GaAl2PAs2 [P3m1]
functional: GW (G₀W₀@PBE)
computed bandgap energy: 1.73 eV